{"formula": "non-crystalline In–Ga–Zn oxide with [In]:[Ga]:[Zn] = 2:1:1", "case": "In atom (bonded to 6 O at 2.10 to 2.55 Å), defect-free, melt-quenched sample 5", "xc": "HSE06 on r²SCAN geometries", "remark": "such values missed their lab check, which had only other elements; a learned potential made the glass", "¹¹⁵In quadrupole coupling C_Q (eQV_zz/h) [MHz]": -105}
{"formula": "clean Ru(0001)", "case": "band of the bend of CH bonded to two C and Ru (mixed with the bend of NH bonded to C and Ru; C-C stretch of CH bonded to two C and Ru; the 4th highest in wavenumber of 7 such; 3 modes per cell) at the reacting site after the step aniline → NHPh* + H* (aniline dissociates at a bond to H), 1.0 nm² supercell", "xc": "r²SCAN+rVV10", "remark": "such values missed their lab check in r2SCAN+rVV10; the product may have lower forms", "min. harmonic freq. in the band [cm-1]": 1115, "harmonic wavenumber of the highest mode in the band [cm-1]": 1151}
{"formula": "α-cristobalite SiO₂(101) surface with a single-silanol density of 4.9 nm⁻²", "case": "reaction O-HfCl3* + N2H4 → O-HfCl2(NHNH2)* + HCl (co-reactant's ligand exchange; following O-H* + HfCl4 → O-HfCl3* + HCl; the grafted Hf is bonded to one O and one OH of the surface), surface cell area 1.63 nm²", "xc": "r²SCAN+rVV10", "Hf–N distance for the bond formed in the reaction, in the product [Å]": 2.00, "H–O distance for the bond formed in the reaction, in the product [Å]": 0.98}
{"formula": "bulk LaCl₃ crystal", "sg": "P63/m", "case": "etch reaction LaCl3(s) + Hacac(g) → LaCl2(acac)(g) + HCl(g)", "xc": "rev-vdW-DF2//r²SCAN+rVV10", "remark": "only r2SCAN+rVV10 has a lab check's verdict", "overall reaction energy per atom removed [eV]": 2.58}
{"formula": "a-InGaZnO₄", "case": "O atom (neighbours Ga at 1.87 Å (which has 4 O), Ga at 1.96 Å (5 O), Ga at 2.02 Å (6 O), In at 2.21 Å (6 O)), no defects, quench #4, broadening = 1 eV, energy calibrated to expt. ZnO peak", "xc": "r²SCAN with half a core hole", "remark": "such values missed their lab check; a learned potential made the glass", "onset energy of the oxygen K-edge NEXAFS spectrum at the 0.25 Mb level [eV]": 532.73, "centre of gravity of the oxygen K-edge X-ray absorption spectrum over 528–548 eV [eV]": 539.61, "position of the 1st of 3 absorption peaks at the O K edge [eV]": 535.8, "position of the 2nd of 3 oxygen K-edge absorption peaks [eV]": 541.3, "O K-edge XAS peak energy E_peak (3rd of 3) [eV]": 546.1}
{"formula": "an adlayer of CH3O on Si-terminated hexagonal MoSi2(10-11)", "case": "1.07 nm² cell", "xc": "rev-vdW-DF2", "Φ at 0.9 adsorbates per nm² [eV]": 4.50, "Bader net charge per adsorbed species (mean) at 0.9/nm² [e]": -0.79, "Φ at 1.9 adsorbates per nm² [eV]": 4.00, "Bader net charge per adsorbed species (mean) at 1.9/nm² [e]": -0.80, "Φ at 2.8 adsorbates per nm² [eV]": 3.56, "Bader net charge per adsorbed species (mean) at 2.8/nm² [e]": -0.81}
{"formula": "reaction CHNH₂* → NH₂* + CH* on Si-terminated IrSi(011) (axes b < a < c)", "xc": "rev-vdW-DF2", "remark": "this method missed its lab check", "forward activation barrier from the adsorbed reactant [eV]": 0.52}
{"formula": "CH₃C(C)(CH₃)NH₂ on Ir(111)", "xc": "RPBE//rev-vdW-DF2", "remark": "the same calculation in rev-vdW-DF2 missed its lab check", "formation energy E_f with respect to gaseous CH₄, NH₃ and H₂ [eV]": 3.82}
{"formula": "anatase cell of 8 TiO₂ units with lutetium replacing 1 of the titanium atoms and 1 H in the interstices", "case": "most stable configuration found, fully relaxed cell, Cm symmetry, parent anatase axes a ≤ b", "xc": "LDA", "remark": "the same calculation in PBEsol on the r2SCAN+rVV10 structure missed its lab check", "optical dielectric constant along the a axis": 5.99, "optical dielectric constant along the b axis": 6.36, "cc component of the high-frequency dielectric tensor ε∞": 5.70}
{"formula": "reaction HBr* → Br* + H* on Si-terminated C54-TiSi2(111) precovered with 8.8 Br per nm²", "case": "1.36 nm² surface supercell", "xc": "RPBE//rev-vdW-DF2", "remark": "the surface itself rearranges; an adsorbed state may be short-lived; the layer has a lower arrangement that the search missed; the layer rearranges into a higher form than its reference, and a lower one may exist; the search may have missed a lower arrangement of the layer; may include a further rebuilding of the surface; the layer is metastable", "forward activation barrier from the adsorbed reactant [eV]": 1.25}
{"formula": "adsorbed CF on bare W(110)", "case": "molecular adsorption, coverage 0.88 nm⁻²", "xc": "r²SCAN+rVV10", "surface deformation energy [eV]": 0.18, "E(adsorbate in adsorbed geometry) − E(relaxed free adsorbate) [eV]": 0.13, "interaction energy of the deformed adsorbate and surface [eV]": -6.11, "nonlocal correlation contribution to the adsorption energy (dispersion) [eV]": -0.18, "zero-point energy change upon adsorption (ΔZPE) [eV]": 0.08, "maximum adsorbate vibrational wavenumber (harmonic approximation) [cm-1]": 1059}
{"formula": "Ta at the Σ3 (112)[1-10] symmetric tilt grain boundary in fcc Cu", "case": "substituting for Cu, 1.6 solute atoms per nm²", "xc": "r²SCAN", "shortest Ta–Cu interatomic distance [Å]": 2.57, "Bader charge on the tantalum solute [e]": 1.20, "solute-induced expansion normal to the boundary (relative to the clean boundary) [Å]": 0.06}
{"formula": "Cl2 adsorbed on Si(100)-(2×1), with one OH and one H on each dimer, and every OH on the same side of the row", "case": "coverage 0.85 per nm², intact", "xc": "r²SCAN+rVV10", "remark": "not checked against measurements; at best metastable, as a reacted form is lower in r2SCAN+rVV10", "adsorption energy E_ads (negative = exothermic) [eV]": -0.39}
{"formula": "beta-trisilicon tetranitride", "case": "oxygen at an interstitial site adjacent to oxygen at an interstitial site (Oᵢ–Oᵢ), charge 0, C1 symmetry, local vibrational mode: the highest of 2 found about its light atoms, mainly a stretch of N-N", "xc": "HSE06 at r²SCAN's lattice", "remark": "further local modes may be missing", "harmonic vibrational wavenumber [cm-1]": 1695}
{"formula": "Pca2₁ ZrO₂ with 6.25% In on cation sites, compensated by vacancies on 1.56% of O sites", "case": "zero external stress, random alloy modelled by one Zr₃₀In₂O₆₃ SQS", "xc": "HSE06", "average clamped static dielectric constant": 24.5, "low-frequency dielectric constant along [100], the long axis, at constant strain": 20.6, "ε22^S (static)": 25.8, "clamped static relative permittivity along the polar axis c": 27.1}
{"formula": "intermediate in the aqueous cleavage of the Ge-Si bond of GeH-Si at a corner of a ten-atom cage cut from silicon and capped with H, as on a (111) face, with Si elsewhere (a cluster model of SiGe) by OH⁻", "case": "3 further explicit waters, etchant at 1 mol/L, direct path with no adduct; at this point: with the bond broken and a new group on the center", "xc": "ωB97M-V/SMD//B3LYP-D4", "Wiberg bond index of the Ge–Si bond to the leaving group": 0.04, "IAO-derived charge of the germanium center [e]": 0.47, "partial charge on the leaving silicon from intrinsic atomic orbital analysis [e]": -0.32, "bond order (Wiberg) of the new Ge–O linkage": 0.70}